formula	system	method	remark	lower limit of the base-10 logarithm of the rate of uptake on TiN(100) relative to that on Si3N4 at 150 °C	lower limit of the base-10 logarithm of the rate of uptake on TiN(100) relative to that on Si3N4 at 250 °C	lower limit of the base-10 logarithm of the rate of uptake on TiN(100) relative to that on Si3N4 at 350 °C	upper limit of log10 of the uptake rate on TiN(100) over that on Si3N4 at 150 °C	upper limit of log10 of the uptake rate on TiN(100) over that on Si3N4 at 250 °C	upper limit of log10 of the uptake rate on TiN(100) over that on Si3N4 at 350 °C
bare TiN(100) versus amorphous Si3N4 with 4.3 NH2 and 4.3 NH per nm²	initial uptake of RuO4 after the inhibitor acetylacetone (enol) (100 Pa; a full layer wherever it stays), precursor at 10 Pa	transition-state theory on r2SCAN+rVV10 (no better than guessing on published processes)	this method missed its lab check on sticking probabilities; first steps on ideal surfaces, not a film's selectivity; one patch of a glass that a learned potential made; the limits are for a further step that takes 1 s or no time; the slab has a lower form; this approach missed its lab check on selectivity; uptake on TiN(100) is rough	7.5	6.9	6.4	10.4	9.2	8.4